DFT results

## Ti-V compound TiV₃ (space group Cmcm), (001) facet, film 4.2 angstroms in thickness
HSEsol results
work function: 3.79 eV

## AsC₂InV₄ (space group P6̄m2), (112̄0) facet, film 6.0 angstroms in thickness
DFT-PBEsol results
work function: 4.13 eV

## Ti-Cu compound TiCu₈ (space group I4/mmm), (110) facet, film 10.9 angstroms in thickness
hybrid DFT (HSE06) results
work function: 4.28 eV

## CsMo₃S₃ (cesium molybdenum sulfide) (space group P6₃/m), (0001) facet, film 11.0 angstroms in thickness
DFT (r2SCAN) results
work function: 4.17 eV